Within DFT (PBEsol), Al4PtRh3 (space group Pmmm) is found to have an electronic density of states near the Fermi level (within about 0.4 eV) of 0.299 states/eV per atom.
A sheet of RhTeBr (space group P2_1/m) (1-layer-thick film) was studied in rVV10, where its cleavage energy E_cl equals 0.39 J/m2.
A (1 1 0) slab of Al4Ag5 (space group I4/mmm) (thickness t = 12.3 Å) was studied in DFT-LDA (remark: doubtful: it includes the strain energy of another functional's geometry), where its surface energy equals 1.17 J/m2.
Within DFT (PBEsol), PdAg3 (space group Pmmn) is found to have a ΔH_f of -0.04 eV per atom.
A neutral O interstitial in CaH2ZnSiO5 (space group Cc) (40-atom cell, from the pure elements) was studied in r2SCAN+D3(BJ) (remark: doubtful: it includes the strain energy of another functional's geometry), where its defect formation enthalpy ΔH_f equals 1.35 eV.
Within PET-MAD-S 1.6 (machine-learned potential), GaRbPH (space group P3m1) is found to have an incompressibility of 41 GPa.
Within BEEF-vdW, the (100) surface of Mn2Fe (space group C2/m) (17.3 Å film) is found to have an electronic density of states near the Fermi level (within about 0.2 eV) of 1.258 states/eV per atom.
Within hybrid DFT (HSE06), Sc2Al2Na4Te5Se3 (space group Cm) is found to have an average distance d_avg from Te to the 6 nearest atoms of 2.996 Å and an average distance d_avg from Se to the 6 nearest atoms of 2.964 Å.
BaGe3TeSe3 (space group Cm) was studied in PET-OMat-S (machine-learned potential), where its Hill shear modulus equals 10.44 GPa, its Hill-averaged Young's modulus equals 26.95 GPa, its max. Γ phonon freq. (computed cell) equals 217.1 1/cm, its ν_VRH equals 0.291, its polycrystalline longitudinal elastic wave velocity v_l equals 2.636 km/s and its v_t (polycrystal) equals 1.431 km/s.
LaRh6Ge3As (space group P-6m2) was studied in r2SCAN+rVV10+SOC, where its electronic density of states near the Fermi level (within about 0.4 eV) equals 0.376 states/eV per atom.
Within DFT (r2SCAN), a Cu_Mg center in CoRh5Mg2B2 (space group P4/mbm) (1 in every 8 substituted) is found to have an electronic density of states near the Fermi level (within about 0.4 eV) of 0.434 states/eV per atom, a near-E_F spin polarization of -24.04 %, a net spin magnetization integrated over the cell of 12.71 Bohr magnetons and a largest atomic spin magnetic moment of 2.338 Bohr magnetons.
Within DFT (r2SCAN), RhCo5Ni (space group R3m) is found to have a V/N of 11.3 Å3/atom.
Li2UN2 (space group P-3m1) was studied in DFT-LDA, where its net spin moment equals 0.24 Bohr magnetons per atom.
A (11-20) slab of MnLa2MgO6 (space group R-3) (thickness t = 11.0 Å) was studied in HISS, where its electron affinity equals 3.76 eV.
A Ge_i⁰ center in MgCaGe (space group P4/nmm) (pure-element reservoirs, 48-atom supercell) was studied in MS0 (remark: doubtful: it includes the strain energy of another functional's geometry), where its defect formation enthalpy ΔH_f equals 1.65 eV.
Within r2SCAN+SOC, a Sc_Y center (16-fold site) in Zn2Cu7Y3 (space group C2/m) (1 in every 9 substituted) is found to have an electronic density of states near the Fermi level (within about 0.4 eV) of 0.543 states/eV per atom.
Within TM, a Ti_Nb⁰ center (site 2 of 3) in TiNb2C3 (space group C2/m) (36 atoms per supercell) is found to have an electronic density of states near the Fermi level (within about 0.4 eV) of 0.332 states/eV per atom.
A Zn_In center in Zr2MnIn2S6 (space group C2/m) (1 in every 6 substituted) was studied in r2SCAN+rVV10 (remark: not the ground state; doubtful: it includes the strain energy of another functional's geometry), where its ΔE_sub equals 1.10 eV.
Within DFT-LDA, a sheet of ReWSe4 (remark: doubtful: it includes the strain energy of another functional's geometry) is found to have a ΔH_f of -0.31 eV per atom.
A (0 1 0) slab of ZnHgMgS3 (space group Imm2) (thickness t = 6.0 Å) was studied in HSEsol, where its VBM depth below vacuum equals 6.24 eV.
Within DFT-LDA, Al4GaPAs4 (space group Imm2) is found to have a hole effective mass (harmonic mean over directions) of 0.216 m_e.
Sn substituting for Mo in scheelite-type SrMoO4 (space group I41/a) (1 in 4) was studied in DFT (r2SCAN), where its unit-cell parameter c equals 11.80 Å, its average distance from the dopant site to its 4 nearest neighbors equals 1.994 Å and its relative change in volume per atom equals 0.415 %.
Within vdW-DF, a (0 0 1) slab of ZnNi4O5 (space group Immm) (thickness t = 21.9 Å) (remark: not the ground state; doubtful: it includes the strain energy of another functional's geometry) is found to have a surface energy of 1.27 J/m2.
A Ge_Se⁰ center (site 2 of 7) in SnGe7Se7Te (space group Pm) (pure-element reservoirs, 32-atom supercell) was studied in DFT-LDA, where its defect formation enthalpy ΔH_f equals 1.88 eV.